{"compound": "a-InGaZnO (In:Ga:Zn = 1:3:2)", "system": "O atom (neighbours Ga at 1.84 Å (which has 4 O), Zn at 1.90 Å (4 O), Zn at 1.91 Å (4 O); 3.25 Å from the defect) at an O vacancy (charge 0; the missing O was bonded to 2 In and 1 Ga; nearest metals In at 1.3 Å, In at 1.8 Å, Ga at 2.9 Å, Zn at 3.3 Å and Zn at 3.5 Å)", "method": "HSE06 on r2SCAN geometries", "remark": "such values missed their lab check; a learned potential made the glass", "¹⁷O quadrupolar coupling constant C_Q [MHz]": 3.89, "electric field gradient asymmetry parameter": 0.60}